Calculated properties

Compound & Space group & Case & Functional & Remark & Result \\
\hline
ordered CoAl0.75Ga0.25 & Im-3m, No. 229 & - & LDA & - & DOS within ~0.4 eV of E_F 0.446 states/eV per atom; ΔH_mix relative to CoGa (Pm-3m) and CoAl (Pm-3m) -2.903 meV per atom \\
PtPdNi2Si3Ge & Pm & - & BLYP & - & DOS within ~0.4 eV of E_F 0.321 states/eV per atom; ΔH_mix relative to PtPdNi2Si4 (Pm) and PtPdNi2Ge4 (Pm) -1.205 meV per atom \\
TaHfS2Te2 & - & neutral Te vacancy in a sheet, 36-site supercell & PBEsol & doubtful & DOS within ~0.4 eV of E_F 0.425 states/eV per atom \\
fluorite-type PtAl2 & Fm-3m & Si substituting for Al, 1 in 16 & PBE & - & DOS within ~0.4 eV of E_F 0.378 states/eV per atom \\